Simulation summary

Calculations on the (310) Ge10 Ir4 Lu5 surface [P4/mbm] with r2SCAN yield a surface energy of 1.40 J m-2.
Calculations on the (411) Al2 Ca4 Ga1 O10 Sc1 surface [P21/c] with r2SCAN yield a surface energy of 1.45 J m-2.